Calculated properties

When La₂PAs (#166) is calculated with PET-OMAD-S (machine-learned potential), the single-crystal elastic constant C44 is 37.80 GPa, the VRH Poisson's ratio is 0.396, the polycrystalline longitudinal elastic wave velocity v_l is 4.029 km/s, the polycrystalline shear wave velocity is 1.674 km/s and the Debye temperature from elastic constants is 185.7 K.
When zinc blende CdSe (#216) (biaxially strained by -1% in the (110) plane) is calculated with PET-MAD-S 1.6 (machine-learned potential), the lattice thermal conductivity (κ_xx + κ_yy + κ_zz)/3 at 300 K is 9.174 W m⁻¹ K⁻¹ and the average lattice thermal conductivity of the isotopically pure crystal at 300 K is 9.522 W m⁻¹ K⁻¹. In the lab, unstrained CdSe (hexagonal, P63mc) shows a thermal conductivity of 0.09 W/(cm K).